First-principles data

When the (0001) surface of hexagonal FeGe (space group P6/mmm) is calculated with r2SCAN, the surface energy is 1.13 J/m².

We ran HSE06 on KNa$_{2}$AuO$_{2}$ (space group #58) and found that its calculated band gap is 3.57 eV.

When inverse perovskite Sr$_{3}$GeO (space group #62) is calculated with G0W0@r2SCAN, the electrons' onset of fast impact ionisation by G0W0 is 3.7 eV, the calculated band gap by G0W0, as the ionisation rates use it is 1.01 eV, the holes' onset of fast impact ionisation by G0W0 is 7.3 eV and the lifetime of electrons 15 eV above the conduction bottom by G0W0 is 0.34 fs.

When KTlCl$_{4}$ (space group #88) is calculated with r2SCAN+rVV10, the formation energy is -1.42 eV per atom.

When Ag$_{2}$BeSiTe$_{4}$ (space group #121) is calculated with r2SCAN, on the structure from r2SCANh, the electronic permittivity in r2SCAN is 9.32.

We ran r2SCAN on B1 calcium polonide and found that its formation energy is -1.64 eV per atom.

We ran HSE06 on SrPtO$_{3}$ (space group #63) and found that its net magnetic moment is 0.00 μB per atom.

We ran r2SCAN+rVV10 on Ba$_{2}$Cu$_{2}$ThS$_{5}$ (space group #12) and found that its net magnetic moment is 0.00 μB per atom.